Simulation summary

Formula, Symmetry, System, Theory, Result
Ba3LaAg4 (110), #123, thickness t = 5.6 Å, PBEsol, density of states N(E) averaged over approximately EF ± 0.2 eV 0.877 states/eV per atom
MgAgBi (001), #129, thickness t = 6.9 Å, PBEsol, density of states N(E) averaged over approximately EF ± 0.2 eV 0.335 states/eV per atom
TiWO3, #12, -, r2SCAN, density of states N(E) averaged over approximately EF ± 0.2 eV 0.566 states/eV per atom
TiAs2-type hafnium diantimonide (010), -, thickness t = 11.2 Å, r2SCAN+SOC, density of states N(E) averaged over approximately EF ± 0.2 eV 0.617 states/eV per atom
MoPt2-type WPt2 (010), -, thickness t = 9.9 Å, HSE06, density of states N(E) averaged over approximately EF ± 0.2 eV 0.535 states/eV per atom
Fe2Co2Ge, -, "slab cut parallel to the (0001) plane, film thickness ~12 Å, plane indexed on the ordered lattice, Ni replacing the outermost Fe atoms", PBEsol, density of states N(E) averaged over approximately EF ± 0.2 eV 0.929 states/eV per atom; electron spin polarization in an energy window around EF -36.72 %; largest local spin magnetic moment μ_spin 2.425 Bohr magnetons
Pt3Ni2Au (110), #123, thickness t = 5.8 Å, PBEsol, density of states N(E) averaged over approximately EF ± 0.2 eV 1.665 states/eV per atom; electron spin polarization in an energy window around EF -37.37 %; largest local spin magnetic moment μ_spin 0.832 Bohr magnetons
RuGeSi, #129, -, LDA, density of states N(E) averaged over approximately EF ± 0.2 eV 0.289 states/eV per atom